Simulation summary

| Compound | Symmetry | Method | Remark | Result | measured |
|---|---|---|---|---|---|
| CoVF8 | P2_1, No. 4 | r²SCAN+U | - | net magnetic moment μ 0.00 μ_B/atom | - |
| Tl4Ca3O9 | C2/m, No. 12 | HSE06 | - | E_form -1.49 eV/atom | - |
| Be2As2O7 | P-3, No. 147 | r²SCAN+rVV10 | - | ρ 3.11 g/cm³; energy relative to the most stable decomposition products 110 meV atom⁻¹; cohesive energy E_c 4.91 eV/atom | - |
| hafnium germanate (HfGeO4) | I4_1/amd, No. 141 | PBE | - | ρ 7.30 g/cm³; cohesive energy E_c 6.31 eV/atom | - |
| V2Ru4SiAs | P4/mmm | r2SCAN | - | maximum local magnetic moment 1.68 μ_B; magnetization 0.00 T; abs((N_↑ − N_↓)/(N_↑ + N_↓)) at E_F 0.0 %; energy of the lowest non-ferromagnetic order relative to the ferromagnetic state -15 meV per magnetic atom | - |
| Rb2CuGaBr6 | I4/m, No. 87 | HSE06 | - | computed E_g^dir 0.54 eV | - |
| trilithium phosphide (Li3P) | Fm-3m, No. 225 | r2SCAN | - | ρ 1.65 g/cm³; energy relative to the most stable decomposition products 38 meV atom⁻¹; cohesive energy E_c 2.79 eV/atom | Li3P (hexagonal, P63/mmc): density = 1.43 g/cm³ |
| CaThTe2 | P63/mmc | HSEsol | - | net magnetic moment μ 0.00 μ_B/atom | - |
| Na2PdF4 | P2_1/c, No. 14 | r2SCAN | - | ρ 4.04 g/cm³; energy relative to the most stable decomposition products -34 meV atom⁻¹; cohesive energy E_c 3.73 eV/atom | - |
| Th3InN | Pm-3m, No. 221 | PBEsol, at 300 K with vibrations | - | mean atomic volume at T = 300 K from the PBEsol functional with lattice vibrations 24.39 A^3/atom | - |
| Cu3Ni2S12 | P2/m, No. 10 | r²SCAN+rVV10 | the magnetic order is undecided | maximum local magnetic moment 0.89 μ_B; magnetization 0.07 T; abs((N_↑ − N_↓)/(N_↑ + N_↓)) at E_F 22 %; energy of the lowest non-ferromagnetic order relative to the ferromagnetic state 2 meV per magnetic atom | - |
| CoFeO(AsO4) | C2/c, No. 15 | r2SCAN | - | computed band gap 0.91 eV | - |
| GdOs2Si2B | P4/mmm | PBE | - | ρ 10.99 g/cm³; energy relative to the most stable decomposition products 118 meV atom⁻¹; cohesive energy E_c 6.49 eV/atom; N(E_F) 0.40 per eV per atom | - |
| Co5Pd | P4/nmm, No. 129 | PBEsol+DMFT at 600 K with a fixed double counting, paramagnetic | - | DMFT bandgap E_g in the PM phase 0.0 eV; DMFT mass enhancement 3.7; γ per formula unit (DMFT) 240.7 mJ/(mol K²); largest unscreened (instantaneous) local moment along one axis within DMFT 1.84 μ_B; largest persistent on-site moment along one axis in the paramagnetic DMFT solution 1.5 μ_B | - |
| Mn3Fe2Se6 | P-3m1 | r2SCAN | - | maximum local magnetic moment 4.37 μ_B; magnetization 0.00 T; energy of the lowest non-ferromagnetic order relative to the ferromagnetic state -192 meV per magnetic atom | - |
| Na2CdGe | P63/mmc | r2SCAN | - | net magnetic moment μ 0.00 μ_B/atom | - |